Calculated properties

r2SCAN+rVV10 run on YMoBO6 (space group P21, #4) finished: net magnetic moment μ = 0.0 Bohr magnetons per atom
r2SCAN+D4 run on (HClO)(IClO) (space group P21, #4) finished: net magnetic moment μ = 0.0 Bohr magnetons per atom
r2SCAN+rVV10 run on K2AgPdCl6 (space group Fm-3m, #225) finished: net magnetic moment μ = 0.1 Bohr magnetons per atom
r2SCAN+U run on CuCoF6 (space group P21/c, #14) finished: net magnetic moment μ = 0.0 Bohr magnetons per atom
r2SCAN+rVV10 run on Li3AgGe (space group R-3m, #166) finished: net magnetic moment μ = 0.0 Bohr magnetons per atom
r2SCAN+rVV10 run on CsAuHfSe2S (space group Cmcm, #63) finished: net magnetic moment μ = 0.0 Bohr magnetons per atom
r2SCAN run on LuAgF4 (space group I4/mcm, #140) finished: net magnetic moment μ = 0.0 Bohr magnetons per atom
PBE run on BeSO4 (space group P3121) finished: net magnetic moment μ = 0.0 Bohr magnetons per atom
HSEsol run on Sb2Se2S (space group Pnma) finished: net magnetic moment μ = 0.0 Bohr magnetons per atom
r2SCAN run on Na3NiCo2O6 (space group C2/m, #12) (remark: the magnetic order is undecided) finished: net magnetic moment μ = 0.0 Bohr magnetons per atom
r2SCAN run on V5IrSi2 (space group Pmmm, #47) finished: net magnetic moment μ = 0.0 Bohr magnetons per atom
r2SCAN run on Li8Ta8OS15 (space group Cm, #8) finished: net magnetic moment μ = 0.0 Bohr magnetons per atom